Computed values

compound	symmetry	case	functional	remark	result
monoclinic yttrium oxyorthogermanate (Y2GeO5)	#15	(20-1) slab, O-terminated, with O beneath, from the bulk band edges	r²SCAN	-	ionisation energy 6.81 eV
cubic indium oxide (In2O3)	#206	interstitial palladium diffusion, bixbyite, doubly positive, unpaired electrons: 2	HSE	The lowest form's or the saddle's largest moves, in the smaller cell and then in HSE06, add up to over 0.8 Å, so HSE06's value is less sure; If the spin changes on the way, to 0 unpaired electrons, the barrier in r2SCAN could be as low as 1.35 eV; If the spin changes on the way, to 0 unpaired electrons, the barrier in HSE06 could be as low as 1.25 eV	3D migration barrier 1.57 eV
cubic ordered Mg0.25Hg0.75Se	#215	selenium interstitial (Se_i), in the growth regime where the defect forms most readily	r2SCAN+rVV10 with HSE06 band edges	further charges may be stable	defect formation energy E^f for a mid-gap Fermi level 1.30 eV
zinc-blende gallium arsenide	#216	lithium interstitial (Li_i)	HSE	-	total magnetic moment in charge state +1 0 μ_B